When a neutral iron interstitial in Na2FeSe2 in Ibam (30-site supercell) is calculated with hybrid DFT (HSE06) (remark: not the ground state), the maximum displacement of a host atom from its unrelaxed position is 0.702 Å.
When an iron-on-cobalt substitution in CoCrP2 in P21/m (25% Fe substitution) is calculated with DFT (PBEsol), the DOS within ~0.4 eV of E_F is 0.725 states/eV per atom.
We ran r²SCAN+rVV10 on an antimony-on-bismuth substitution in CsBiO2 in C2/c (on 1 of 8 sublattice sites) and found that its energy of substitution is -0.67 eV.
When a neutral Ca-on-Ba antisite in BaCa2Au2 in Cmc21 (30-atom cell, from the pure elements) is calculated with MACE-MPA-0 (machine-learned potential), the formation enthalpy is 0.12 eV.
When a (11-20) slab of MoPd3 in R-3m (film thickness 4.1 Å) is calculated with PET-OMat-S (machine-learned potential), the surface energy per unit area is 1.71 J m⁻².
When a (001) slab of VAl12 in Im-3 (film thickness 7.5 Å) is calculated with DFT (r2SCAN), the spin polarization near E_F is 1.64 % and the maximum local spin moment is 1.556 Bohr magnetons.
We ran DFT (LDA) on TaCoGe in P-43m (remark: doubtful: the average over energy may be far from the value at the Fermi level itself, and can even change the other way) and found that its DOS within ~0.4 eV of E_F is 0.589 states/eV per atom.
We ran DFT (LDA) on a neutral selenium vacancy defect (site 3 of 3) in Pb7Se5Te2 in C2/m (42-site supercell) and found that its calculated largest gap near E_F is 0.361 eV and its calculated HOMO-LUMO gap is 0.361 eV.
We ran DFT (r2SCAN) on the (101) surface of NbSn2 in I4/mcm (4.3 Å film) and found that its work function is 4.37 eV.
We ran DFT (r2SCAN) on a neutral silicon vacancy defect in YPd7Si2 in I4/mmm (30-atom supercell, referenced to the pure elements) and found that its formation enthalpy is 2.68 eV.
When CsSrTeF in P4/nmm is calculated with vdW-DF3-opt2, the formation energy is -2.12 eV/atom.
When the (110) surface of Y3Cu4Zn2 in C2/m (11.6 Å film) is calculated with hybrid DFT (HSE06), the work function is 3.48 eV.
We ran DFT (r2SCAN) on LaCe2Fe3Ge9 in Fmm2 and found that its formation energy is -0.40 eV/atom.
We ran MACE-MPA-0 (machine-learned potential) on BaSr2Lu4O9 in R3 and found that its volume is 15.7 A^3/atom.
We ran PET-OMat-S (machine-learned potential) on neutral carbon in an interstitial position in Ba2SrIn in P4mm (32-atom supercell, referenced to the pure elements) and found that its formation enthalpy is 1.24 eV.
When Ag7Al3 in Pmm2 is calculated with PET-MAD-S 1.6 (machine-learned potential), the arithmetic mean of the Voigt and Reuss shear moduli is 20.13 GPa, the E_VRH is 56.06 GPa, the ν_H is 0.392, the longitudinal acoustic velocity (polycrystalline average) is 3.710 km s⁻¹, the aggregate shear-wave velocity V_S is 1.562 km s⁻¹ and the Debye temperature from elastic constants is 205.2 K.
When a (110) slab of Sc3In2Te6 in C2/m (film thickness 11.9 Å) is calculated with DFT (r2SCAN), the surface energy per unit area is 0.36 J m⁻².
When a (10-10) slab of MgCd2Zn3S6 in P31m (film thickness 17.6 Å) is calculated with MGGAC, the ionisation energy is 6.72 eV.
We ran hybrid DFT (HSE06) on a neutral lanthanum vacancy defect (site 4 of 5) in La14InSn in P4/mmm (32-atom supercell, referenced to the pure elements) (remark: doubtful: it includes the strain energy of another functional's geometry) and found that its formation enthalpy is 1.48 eV.
When a neutral Sn vacancy in Mg2TiSn in P4/mmm (32-atom cell, from the pure elements) is calculated with r²SCAN+SOC (remark: doubtful: it includes the strain energy of another functional's geometry), the formation enthalpy is 2.72 eV.
We ran DFT (r2SCAN) on a rhenium-on-niobium substitution in Ba3SrNb2O9 in P-3m1 (25% Re substitution) and found that its calculated largest gap near E_F is 1.839 eV and its calculated HOMO-LUMO gap is 0.000 eV.
We ran DFT (LDA) on UCuGa in P63/mmc and found that its volume is 16.2 A^3/atom.
We ran DFT (PBEsol) on a (100) slab of Zr4RhGe in I422 (film thickness 13.1 Å) and found that its work function is 3.34 eV.
We ran HSE06+D3 on CuAgC8N6 in Cm and found that its calculated electronic band gap is 4.33 eV.